{"compound": "amorphous InGaZnO4", "system": "O atom (bonded to 2 In and 2 Zn; 3.11 Å from the defect) at an O vacancy holding two H (charge 0; as two H on metals; the missing O was bonded to 3 In and 1 Zn; nearest metals Zn at 1.9 Å, In at 2.2 Å, In at 2.2 Å, In at 2.3 Å and Zn at 3.0 Å)", "method": "r2SCAN", "remark": "such values missed their lab check; a learned potential made the glass; the sign means little, as η is near 1", "¹⁷O quadrupole coupling constant (C_Q) [MHz]": -1.80, "electric field gradient asymmetry parameter": 0.93}